{"formula": "gaseous BH3(OMe2)", "case": "name: (dimethyl ether)trihydridoboron", "xc": "ωB97M-V without VV10//ωB97X-D3(BJ)", "dipole moment [D]": 4.70}
{"formula": "gaseous Ru(CO)(PH3)", "case": "name: carbonyl(phosphine)ruthenium", "xc": "ωB97M-V without VV10//ωB97X-D3(BJ)", "remark": "a ground state's spin is unsure", "dipole moment [D]": 3.98}
{"formula": "isolated neutral Ni–Mo diatomic system", "case": "lowest electronic state found, positive if the Mo end is positive", "xc": "scalar-relativistic r2SCAN", "dipole moment (0.25 Å apart) [D]": -0.86, "dipole moment (0.3 Å apart) [D]": -1.03, "dipole moment (0.35 Å apart) [D]": 0.19, "dipole moment (0.4 Å apart) [D]": 0.46, "dipole moment (0.45 Å apart) [D]": 3.47, "dipole moment (0.5 Å apart) [D]": 2.78}
{"formula": "gaseous MeCp", "case": "name: methylcyclopentadienyl radical", "xc": "ωB97M-V without VV10//ωB97X-D3(BJ)", "dipole moment [D]": 0.70}